Simulation summary

With r2SCAN meta-GGA, we obtain for La$_3$SnTe$_2$ (Immm) an intrinsic resistivity at 300 K of 28 μΩ-cm.

Calculations on LaAgTiO4 (P4/nmm) with r2SCAN meta-GGA yield a low-frequency dielectric constant of 31.

Calculations on conduction electrons in rhombohedral BiAlO$_3$ with PBEsol on HSE06 bands + spin-orbit coupling (remark: The mobility isn't shown to be converged with the carriers' mesh of wavevectors; The power factor isn't converged with the carriers' mesh of wavevectors) yield a μ$_{drift}$ (300 K) of 72 cm2/V·s, a weighted mobility (T = 300 K) of 100 cm2/V·s, a diffusion constant at 300 K of 1.9 cm²/s, a τ$_m$(300 K) of 21 fs, a conductivity mass (300 K) of 0.51 m_0 and a DOS effective mass including valley degeneracy at 300 K of 1.3 m_0.

With r²SCAN + spin-orbit coupling, we obtain for electrons in Mg6SeS5 (C2/m) a maximum S²σ/τ at 300 K of 7.6 ×10¹⁰ W/(m K² s), a maximum S²σ/τ at 600 K of 21 ×10¹⁰ W/(m K² s) and a maximum S²σ/τ at 900 K of 39 ×10¹⁰ W/(m K² s).